At the DFT-PBEsol level, a sheet of PtSe2 shows a conduction band minimum below the vacuum level of 4.33 eV.
According to DFT (r2SCAN), the (11-20) facet of rhombohedral ordered PbS0.5Te0.5 (R-3m, #166) (8.7-Å-thick slab) has a conduction band minimum below the vacuum level of 3.49 eV.
At the DFT-PBEsol level, the (0 0 1) facet of monoclinic ordered Ge0.5Si0.5O2 (C2, #5) (19.0-Å-thick slab) shows a conduction band minimum below the vacuum level of 5.08 eV.
At the DFT-PBE level, a (11-20)-oriented film of AlBN2 (roughly 9 Å in thickness, a {110} face of the cubic parent, outermost nitrogen substituted with antimony) shows a conduction band minimum below the vacuum level of 3.64 eV.
According to DFT (LDA), the (1 0 0) facet of orthorhombic strontium hafnate (Pnma, #62) (5.8-Å-thick slab) has a conduction band minimum below the vacuum level of 1.52 eV.
At the DFT-PBE level, the (11-20) surface of Bi2Te3-type In2Te3 (R-3m) (8.6 Å film) shows a conduction band minimum below the vacuum level of 4.83 eV.
According to DFT-PBE, the (11-20) facet of rhombohedral GaAlO3 (R3c, #161) (4.9-Å-thick slab) has a conduction band minimum below the vacuum level of 4.86 eV.
At the DFT-PBE level, the (11-20) facet of rhombohedral ordered Ga0.5In0.5As0.5Sb0.5 (R3m, #160) (4.4-Å-thick slab) shows a conduction band minimum below the vacuum level of 3.76 eV.
At the WC level, a neutral Se vacancy (VSe) (3-fold site) in a sheet of Sb2Se2Te (35-atom simulation cell, biaxially strained in-plane by -1.5%) (remark: doubtful) shows a conduction band minimum below the vacuum level of 4.60 eV.
At the revPBE+D3(BJ) level, the (1 1 1) facet of pyrite-type magnesium ditelluride (12.3-Å-thick slab) shows a conduction band minimum below the vacuum level of 4.76 eV.
According to DFT (r2SCAN), Sb-site Ti (TiSb) in a sheet of SnSb2Te4 (1/8 substitution) (remark: doubtful: the run may have ended in a false, metastable or unconverged electronic or spin state) has a conduction band minimum below the vacuum level of 4.20 eV.
According to DFT-PBEsol, the (11-20) facet of trigonal ordered CuGa0.5Al0.5O2 (P-3m1, #164) (5.8-Å-thick slab) has a conduction band minimum below the vacuum level of 3.84 eV.
At the PBE+D3 level, a sheet of As2Te3 (C2/m) (3 layers) shows a conduction band minimum below the vacuum level of 4.24 eV.
At the PBE+D3 level, the (1 1 0) facet of tetragonal silicon diselenide (I-42d, #122) (10.0-Å-thick slab) shows a conduction band minimum below the vacuum level of 4.12 eV.
At the hybrid DFT (HSE06) level, the (11-20) facet of rhombohedral ordered AlP0.6As0.4 (R3m, #160) (5.9-Å-thick slab) (remark: doubtful: the step to a band edge, which was taken from another method's bands, may not hold here) shows a conduction band minimum below the vacuum level of 4.98 eV.
According to DFT (r2SCAN), the (10-11) facet of hexagonal lanthanum oxysulfide (12.4-Å-thick slab) has a conduction band minimum below the vacuum level of 1.74 eV.